Compound; System; Theory; Remark; Average displacement threshold energy for creating any lasting defect, over 6 random directions [eV]; Minimum displacement threshold energy over 12 directions tested, for any lasting defect [eV]; Mean displacement threshold energy for Frenkel pair creation, pair not necessarily involving the primary knock-on atom, averaged over 6 random recoil directions [eV]; Lowest displacement threshold energy (Frenkel pair of any atom, not necessarily the PKA) among 12 directions [eV]
Si3N4; recoiling Si atom, β-Si3N4 structure, bonded to 4 N, 182-atom cell at 0 K; r²SCAN molecular dynamics; not checked against measurements; 62.8; 21.6; 62.8; 21.6